Calculated properties

compound  method  result
fourfold-coordinated F adjacent to Ge and Mg in ZrO2 at Δμ(O) = −3 eV  VASP (HSE06 single points, Freysoldt)  energy depth of the first captured electron 1.17 eV; optical depth of the first trapped electron 2.72 eV
polar HfO2 containing a three-coordinate vacancy with Δμ(O) set to −4 eV  VASP (PBEsol, Makov-Payne)  energy depth of the first captured electron 1.85 eV; lattice relaxation energy for the first electron 1.01 eV; E_binding 0.000 eV
fourfold vacancy beside Zr and Al in Y2O3 at Δμ(O) = −4 eV  Ours   (r2SCAN, Freysoldt)  energy depth of the first captured electron 2.21 eV; lattice relaxation energy for the first electron 0.981 eV; U value of the defect 0.840 eV